reaction Ru(cymene)(chd)* → Ru(cyclo[CH2CHCHCHCHCH])(cymene)* + H* on Ru(0001) precovered with 5.7 NH per nm², 1.59 nm² cell, chd: 1,3-cyclohexadiene, cymene: p-cymene; harmonic transition-state theory on rev-vdW-DF2 (remark: this method missed its lab check on clean surfaces' barriers; may be too fast, as any rise to the separated fragments isn't counted); log10 of the forward rate constant in s⁻¹ (200 °C): 4.9; log10 of the forward rate constant in s⁻¹ (300 °C): 6.1; log10 of the forward rate constant in s⁻¹ (400 °C): 7.0
the reaction Al(CH3)2* → Al(CH3)* + CH3* on Mo(321); harmonic transition-state theory on r²SCAN+rVV10//rev-vdW-DF2 (remark: the same calculation in rev-vdW-DF2 missed its lab check on barriers); log10 of the forward rate constant in s⁻¹ (200 °C): 12.4; log10 of the forward rate constant in s⁻¹ (300 °C): 12.5; log10 of the forward rate constant in s⁻¹ (400 °C): 12.6; log10 of the backward rate constant in s⁻¹ (300 °C, per site at unit coverages): 6.4
OSiO(ads) → SiO(ads) + O(ads) on the Rh(111) surface; harmonic transition-state theory on optB88-vdW//rev-vdW-DF2 (remark: the same calculation in rev-vdW-DF2 missed its lab check on barriers); log10 of the forward rate constant in s⁻¹ (200 °C): 6.4; log10 of the forward rate constant in s⁻¹ (300 °C): 7.6; log10 of the forward rate constant in s⁻¹ (400 °C): 8.4; log10 of the backward rate constant in s⁻¹ (300 °C, per site at unit coverages): 6.8